HfFe2Pd9 [P-3m1, no. 164]; PBEsol+SOC (remark: not the ground state; doubtful: it includes the strain energy of another functional's geometry); energy of mixing ΔE_mix (reference states: FePd3 and HfPd3, both in space group Pm-3m) 15.79 meV atom⁻¹